Simulation summary

At the r2SCAN level, BaMgZnGe2 [I-4m2] shows an average QTAIM atomic volume of Ba of 26.7 Å3, an average QTAIM atomic volume of Mg of 7.1 Å3, an average QTAIM atomic volume of Zn of 19.1 Å3 and an average QTAIM atomic volume of Ge of 31.2 Å3.
According to r2SCAN, La2Co2Ag [Cmmm] has an average QTAIM atomic volume of La of 23.4 Å3, an average QTAIM atomic volume of Co of 18.5 Å3 and an average QTAIM atomic volume of Ag of 29.8 Å3.
According to r2SCAN+U, Cs2UI5Cl [I4mm] has an average QTAIM atomic volume of Cs of 44.0 Å3, an average QTAIM atomic volume of U of 21.1 Å3, an average QTAIM atomic volume of I of 54.2 Å3 and an average QTAIM atomic volume of Cl of 39.7 Å3.
At the r2SCAN+rVV10 level, MnNb2S6 [C2/m] shows an average QTAIM atomic volume of Mn of 12.3 Å3, an average QTAIM atomic volume of Nb of 11.9 Å3 and an average QTAIM atomic volume of S of 23.2 Å3.
According to r2SCAN+U+rVV10, MnSbF2 [R-3m] has an average QTAIM atomic volume of Mn of 10.3 Å3, an average QTAIM atomic volume of Sb of 38.1 Å3 and an average QTAIM atomic volume of F of 15.6 Å3.
At the r2SCAN+rVV10 level, Cs5BiH2 [Cmcm] shows an average QTAIM atomic volume of Cs of 45.0 Å3, an average QTAIM atomic volume of Bi of 79.4 Å3 and an average QTAIM atomic volume of H of 19.4 Å3.
According to r2SCAN, Sc3Ru3Ge2Si [P-62m] has an average QTAIM atomic volume of Sc of 10.1 Å3, an average QTAIM atomic volume of Ru of 19.9 Å3, an average QTAIM atomic volume of Ge of 20.2 Å3 and an average QTAIM atomic volume of Si of 11.3 Å3.
According to r2SCAN, DyVO4 [I41/a] has an average QTAIM atomic volume of Dy of 12.8 Å3, an average QTAIM atomic volume of V of 6.9 Å3 and an average QTAIM atomic volume of O of 12.7 Å3.
At the r2SCAN+rVV10 level, Rb2TlPa3Se8 [Cm] shows an average QTAIM atomic volume of Rb of 29.3 Å3, an average QTAIM atomic volume of Tl of 37.1 Å3, an average QTAIM atomic volume of Pa of 21.1 Å3 and an average QTAIM atomic volume of Se of 39.2 Å3.
At the r2SCAN level, TiPd4Au4 [I4/mmm] shows an average QTAIM atomic volume of Ti of 9.4 Å3, an average QTAIM atomic volume of Pd of 15.8 Å3 and an average QTAIM atomic volume of Au of 17.9 Å3.
At the r2SCAN+rVV10 level, Na3PaU2Se6 [C2/m] shows an average QTAIM atomic volume of Na of 9.4 Å3, an average QTAIM atomic volume of Pa of 22.3 Å3, an average QTAIM atomic volume of U of 22.6 Å3 and an average QTAIM atomic volume of Se of 35.9 Å3.
According to r2SCAN, Eu2H2ICl [P4mm] has an average QTAIM atomic volume of Eu of 20.3 Å3, an average QTAIM atomic volume of H of 10.0 Å3, an average QTAIM atomic volume of I of 43.1 Å3 and an average QTAIM atomic volume of Cl of 29.1 Å3.
According to r2SCAN+rVV10, K2TiPo3 [C2/c] has an average QTAIM atomic volume of K of 23.8 Å3, an average QTAIM atomic volume of Ti of 12.9 Å3 and an average QTAIM atomic volume of Po of 55.9 Å3.
According to r2SCAN, Hf3GeO8 [P-43m] has an average QTAIM atomic volume of Hf of 9.7 Å3, an average QTAIM atomic volume of Ge of 6.7 Å3 and an average QTAIM atomic volume of O of 11.5 Å3.
According to r2SCAN, WP2 [C2/m] has an average QTAIM atomic volume of W of 13.1 Å3 and an average QTAIM atomic volume of P of 15.5 Å3.
At the r2SCAN level, Sr2Ga3Al4Ge [P-4m2] shows an average QTAIM atomic volume of Sr of 19.4 Å3, an average QTAIM atomic volume of Ga of 30.0 Å3, an average QTAIM atomic volume of Al of 14.0 Å3 and an average QTAIM atomic volume of Ge of 29.2 Å3.
According to r2SCAN+rVV10, Cd2Cl3F [C2/m] has an average QTAIM atomic volume of Cd of 15.6 Å3, an average QTAIM atomic volume of Cl of 29.2 Å3 and an average QTAIM atomic volume of F of 15.6 Å3.
At the r2SCAN+U level, Sc2GaVO6 [R3] shows an average QTAIM atomic volume of Sc of 8.5 Å3, an average QTAIM atomic volume of Ga of 7.2 Å3, an average QTAIM atomic volume of V of 8.0 Å3 and an average QTAIM atomic volume of O of 12.5 Å3.
At the r2SCAN level, Sc6Co2In [Immm] shows an average QTAIM atomic volume of Sc of 15.3 Å3, an average QTAIM atomic volume of Co of 25.6 Å3 and an average QTAIM atomic volume of In of 40.1 Å3.
At the r2SCAN level, tricobalt boride [Cmcm] shows an average QTAIM atomic volume of Co of 9.9 Å3 and an average QTAIM atomic volume of B of 7.2 Å3.
At the r2SCAN+U level, Mn2(SO4)3 [P21/c] shows an average QTAIM atomic volume of Mn of 8.0 Å3, an average QTAIM atomic volume of S of 3.4 Å3 and an average QTAIM atomic volume of O of 14.9 Å3.
At the r2SCAN level, Sc3Au2Zn [P4/mmm] shows an average QTAIM atomic volume of Sc of 11.4 Å3, an average QTAIM atomic volume of Au of 28.1 Å3 and an average QTAIM atomic volume of Zn of 23.8 Å3.
At the r2SCAN+rVV10 level, perovskite BaUS3 shows an average QTAIM atomic volume of Ba of 27.4 Å3, an average QTAIM atomic volume of U of 19.4 Å3 and an average QTAIM atomic volume of S of 31.2 Å3.
At the r2SCAN level, Er2Mo3O10(SeO3)2·H2O [P21/m] shows an average QTAIM atomic volume of Er of 12.4 Å3, an average QTAIM atomic volume of Mo of 9.0 Å3, an average QTAIM atomic volume of H of 1.7 Å3, an average QTAIM atomic volume of Se of 15.1 Å3 and an average QTAIM atomic volume of O of 14.5 Å3.
According to r2SCAN, ScTi5Rh6 [Cmmm] has an average QTAIM atomic volume of Sc of 10.1 Å3, an average QTAIM atomic volume of Ti of 9.8 Å3 and an average QTAIM atomic volume of Rh of 20.5 Å3.
At the r2SCAN level, Sr3Ag2In3 [Cmcm] shows an average QTAIM atomic volume of Sr of 22.1 Å3, an average QTAIM atomic volume of Ag of 30.5 Å3 and an average QTAIM atomic volume of In of 36.5 Å3.
At the r2SCAN level, Fe3NiAs8 [P2/m] shows an average QTAIM atomic volume of Fe of 10.8 Å3, an average QTAIM atomic volume of Ni of 11.3 Å3 and an average QTAIM atomic volume of As of 17.9 Å3.
At the r2SCAN level, Hf3Rh4Zn [R-3m] shows an average QTAIM atomic volume of Hf of 12.6 Å3, an average QTAIM atomic volume of Rh of 19.9 Å3 and an average QTAIM atomic volume of Zn of 13.1 Å3.
At the r2SCAN level, CsKGa2H8 [R-3] shows an average QTAIM atomic volume of Cs of 39.3 Å3, an average QTAIM atomic volume of K of 23.8 Å3, an average QTAIM atomic volume of Ga of 18.3 Å3 and an average QTAIM atomic volume of H of 14.3 Å3.
According to r2SCAN+rVV10, Ba2PdAg3Sb4 [P-4m2] has an average QTAIM atomic volume of Ba of 27.3 Å3, an average QTAIM atomic volume of Pd of 22.8 Å3, an average QTAIM atomic volume of Ag of 22.2 Å3 and an average QTAIM atomic volume of Sb of 29.4 Å3.
At the r2SCAN level, ScIrCuSn [F-43m] shows an average QTAIM atomic volume of Sc of 10.1 Å3, an average QTAIM atomic volume of Ir of 23.8 Å3, an average QTAIM atomic volume of Cu of 14.1 Å3 and an average QTAIM atomic volume of Sn of 18.1 Å3.
At the r2SCAN+rVV10 level, C3H7N11O2 [Cc] shows an average QTAIM atomic volume of C of 5.1 Å3, an average QTAIM atomic volume of H of 2.7 Å3, an average QTAIM atomic volume of O of 15.9 Å3 and an average QTAIM atomic volume of N of 12.8 Å3.